crystal	symmetry	system	functional	thermoelectric power at 300 K and a carrier density of 1e+18 cm⁻³ [μV K⁻¹]	thermoelectric power at 300 K and a carrier density of 1e+19 cm⁻³ [μV K⁻¹]	thermoelectric power at 300 K and a carrier density of 1e+20 cm⁻³ [μV K⁻¹]
YZn3N3	P6_3/mmc	negative charge carriers (e⁻)	r2SCAN + SOC	-264	-100	-30